DFT results

We ran PBEsol (partly with r2SCAN force constants) + T-matrix and Boltzmann transport on an As-for-C substitution in 4H-carborundum (4H polytype, C(h) site, q = +1, no phonon-carrier scattering, directionally averaged) (remark: the same calculation in r2SCAN missed its lab check on dopants that give free carriers; the defect's scattering is probably a little low; rough, as it's largely extrapolated to long waves) and found that its lattice thermal conductivity at 300 K (1e21 defects/cm³) is 68.3 W/(m K).